[PBEsol ΔSCF on HSE06 geometries] pseudomorphic Si0.5Ge0.5 on Si(001), Ge atom (bonded to 4 Si at 2.39 to 2.40 Å; 3.8 Å from the defect's centre; 0.7 Å into the Si0.5Ge0.5 from the interface) at a Si vacancy (charge -1; spin moment 1 μB; 3.5 Å into the Si0.5Ge0.5 from the interface) in a stack (remark: atoms' shifts narrowly missed their lab check; one small model of the interface; the mean of any spin-split line): ΔEB(Ge 2p) relative to the same atom in the defect-free system = -0.36 eV
[HSE06 ΔSCF on r2SCAN geometries] hexagonal La2O3 in P-3m1, Ge on La's site next to a vacancy of O, charge -1, on the O site with 4 La at 2.37 to 2.45 Å, atom: Ge with 2 O at 1.98 to 2.08 Å, part of the defect (remark: such values missed their lab check): Ge 2p core-level binding energy shift relative to substitutional Ge on the La site in charge state +1 = -2.58 eV
[PBEsol ΔSCF on r2SCAN geometries] monoclinic zirconia, Ge replacing Zr neighboring Sr replacing Zr, charge -2, atom: Ge with 6 O at 1.81 to 2.07 Å, part of the defect (remark: such values missed their lab check): Ge 2p core-level binding energy shift relative to substitutional Ge on the Zr site in charge state 0 = -0.43 eV
[PBEsol ΔSCF on HSE06 geometries] GeO2 on (001) germanium, Ge atom (bonded to 1 H at 1.51 Å and 3 O at 1.73 to 1.77 Å; 3.7 Å into the amorphous GeO2 from the interface) in a stack (remark: atoms' shifts narrowly missed their lab check; one small model of the interface; includes this model's interface dipole): Ge 2p binding energy shift relative to the average inside the Ge layer = 1.77 eV, initial-state Ge 2p CLS (vs. Ge interior average) = -0.15 eV, screening contribution to the Ge 2p binding energy shift relative to the average in the interior of the Ge layer = 1.92 eV
[HSE06 ΔSCF] Al2O3 on (001) germanium, Ge atom (bonded to 1 N at 1.92 Å and 3 Ge at 2.46 to 2.60 Å; bonded to the added N; 1.9 Å into the Ge from the interface) at a Ge dangling bond (backed by three Ge) with N in place of the Ge (charge 0; 1.2 Å into the Ge from the interface) in a stack (remark: atoms' shifts narrowly missed their lab check; one small model of the interface): ΔEB(Ge 2p) relative to the same atom in the defect-free system = 0.56 eV
[HSE06 ΔSCF] SiO2 on strained Si0.75Ge0.25(001) lattice-matched in plane to Si, Ge atom (bonded to 3 Si at 2.36 to 2.37 Å and 1 Ge at 2.43 Å; 4.5 Å from the defect's centre; 7.7 Å into the Si0.75Ge0.25 from the other interface) at interstitial H (charge -1; 8.9 Å into the Si0.75Ge0.25 from the interface) in a stack (remark: atoms' shifts narrowly missed their lab check; one small model of the interface; the alloy is an ordered stand-in): ΔEB(Ge 2p) relative to the same atom in the defect-free system = -0.28 eV
[PBEsol ΔSCF on r2SCAN geometries] diamond-cubic Ge in Fd-3m, Sb on Ge's site next to interstitial F, at the measured lattice, charge 0, atom: Ge with 3 Ge at 2.43 to 2.46 Å, 1 Sb at 2.62 Å and 1 F at 2.92 Å, 2.6 Å from the defect (remark: such values missed their lab check; one k-point can split like atoms by about 0.3 eV): Ge 2p core-level shift relative to the perfect crystal = 0.08 eV
[PBEsol ΔSCF on r2SCAN geometries] zinc-blende Si0.5Ge0.5, Ga replacing Si neighboring an O interstitial, an ordered alloy, charge -1, atom: Ge with 1 O at 1.82 Å, 2 Si at 2.36 to 2.37 Å and 1 Ga at 2.39 Å, 1.8 Å from the defect (remark: such values missed their lab check; one k-point can split like atoms by about 0.3 eV; it made Ge-O's shifts about four times too small): Ge 2p core-level shift relative to the perfect crystal = -0.27 eV